## AlLiS₂ (P-4m2, tetragonal)
r2SCAN+D3(BJ) results
ΔEf: -1.52 eV atom⁻¹

## Pt₃RhB₄ (C222, orthorhombic)
r2SCAN+SOC results
remark: doubtful: it includes the strain energy of another functional's geometry
ΔEf: -0.16 eV atom⁻¹

## CaHgO2 (P63/mmc)
MACE-MPA-0 (machine-learned potential) results
ΔEf: -1.88 eV atom⁻¹

## Cs3RbK2Au3Cl3 (Cm)
SCAN+rVV10 results
ΔEf: -1.27 eV atom⁻¹